Computed values

r2SCAN gives Ta2TiSiC4 (space group P3m1, #156) a crystallographic density D_x of 7.831 g/cc, a ⟨d_NN⟩ of 1.997 angstrom, an a of 3.324 angstrom, a cell length c of 10.77 angstrom and an average distance from the Ta site to its 4 nearest neighbors of 2.063 angstrom.
HSE06 predicts that NaInSbH (space group P63mc, #186) has a crystallographic density D_x of 4.328 g/cc, a ⟨d_NN⟩ of 2.281 angstrom, an a of 4.520 angstrom, a cell length c of 11.30 angstrom and an average distance from the Sb site to its 3 nearest neighbors of 2.822 angstrom.
PBEsol gives Gd2InO2 (space group I4/mmm, #139) a crystallographic density D_x of 7.443 g/cc, a ⟨d_NN⟩ of 2.507 angstrom, an a of 3.843 angstrom, a cell length c of 13.94 angstrom and an average distance from the In site to its 20 nearest neighbors of 3.794 angstrom.
r2SCAN gives Au2LiSb (space group P4/mmm, #123) a crystallographic density D_x of 11.56 g/cc, a ⟨d_NN⟩ of 2.811 angstrom, an a of 3.596 angstrom, a cell length c of 5.806 angstrom and an average distance from the Li site to its 8 nearest neighbors of 2.885 angstrom.